{"formula": "transition state of the gas-phase oxidative addition Ir(acac) + NH3 → IrH(acac)(NH2)", "case": "singlet path; acac: acetylacetonate", "xc": "ωB97X-D3(BJ)", "N···H separation in the bond undergoing cleavage [angstrom]": 1.47, "N-H Mayer bond order (breaking bond)": 0.34, "incipient Ir–N bond distance [angstrom]": 2.05, "Mayer bond order of the forming Ir-N bond": 0.68, "incipient Ir–H bond distance [angstrom]": 1.60, "Mayer bond order of the forming Ir-H bond": 0.72}
{"formula": "transition state of the gas-phase oxidative addition Ir(acac)(CO)2 + NH3 → IrH(acac)(NH2)(CO)2", "case": "singlet path; acac: acetylacetonate", "xc": "ωB97X-D3(BJ)", "N···H separation in the bond undergoing cleavage [angstrom]": 1.47, "N-H Mayer bond order (breaking bond)": 0.33, "incipient Ir–N bond distance [angstrom]": 2.05, "Mayer bond order of the forming Ir-N bond": 0.68, "incipient Ir–H bond distance [angstrom]": 1.64, "Mayer bond order of the forming Ir-H bond": 0.63}
{"formula": "gaseous NH3", "xc": "PBE0-D3(BJ)", "d_N-H (central atom-ligand bond) [angstrom]": 1.012, "intrinsic atomic orbital partial charge on the central nitrogen [e]": -0.93, "q_Bader(N), central atom [e]": -1.07}
{"formula": "gas-phase oxidative addition of NH₃ to Pt(CH₃)₂(CO)₂ to form PtH(CH₃)₂(NH₂)(CO)₂", "xc": "ωB97X-D3(BJ)", "N–H distance in the product (broken bond) [angstrom]": 2.57, "residual N···H Mayer bond order in the product after cleavage of that bond": 0.02, "interatomic distance R(Pt-N) of the newly created bond in the product [angstrom]": 2.03, "Pt–N Mayer bond order in the product (new bond)": 0.86, "interatomic distance R(Pt-H) of the newly created bond in the product [angstrom]": 1.63, "Pt–H Mayer bond order in the product (new bond)": 0.75}
{"formula": "reactant complex of the gas-phase oxidative addition Ir(C2H4)(acac) + NH3 → IrH(C2H4)(acac)(NH2)", "case": "singlet; acac: acetylacetonate", "xc": "ωB97X-D3(BJ)", "distance between the N and H atoms whose bond is broken in the reaction [angstrom]": 1.02, "Mayer bond order for the nitrogen–hydrogen bond that undergoes cleavage in the reaction": 0.95, "Ir–N distance (bond formed in the reaction) [angstrom]": 2.08, "Mayer bond order (MBO) of the Ir–N bond created during the reaction": 0.60, "Ir–H distance (bond formed in the reaction) [angstrom]": 2.58, "Mayer bond order (MBO) of the Ir–H bond created during the reaction": 0.00}
{"formula": "NH₃ oxidative addition at Ir(Me-amd)(CO)₂ forming IrH(Me-amd)(NH₂)(CO)₂ in the gas phase", "case": "Me-amd: N,N'-dimethylacetamidinate", "xc": "ωB97X-D3(BJ)", "N–H distance in the product (broken bond) [angstrom]": 2.57, "residual N···H Mayer bond order in the product after cleavage of that bond": 0.03, "interatomic distance R(Ir-N) of the newly created bond in the product [angstrom]": 2.06, "Ir–N Mayer bond order in the product (new bond)": 0.79, "interatomic distance R(Ir-H) of the newly created bond in the product [angstrom]": 1.59, "Ir–H Mayer bond order in the product (new bond)": 0.87}